Within DFT (r2SCAN), La3BiCu2O8 in P4mm, tetragonal is found to have an average volume per atom of 14.2 Å³ per atom.
Within DFT (r2SCAN), MgGa2SnN4 in Pmn2_1, orthorhombic is found to have an average volume per atom of 12.6 Å³ per atom.
Within r2SCAN+rVV10, KInSb4 in Pnma, orthorhombic is found to have an average volume per atom of 34.8 Å³ per atom.
Within DFT (r2SCAN), La6Pb3N2 in I4/mmm, tetragonal is found to have an average volume per atom of 30.4 Å³ per atom.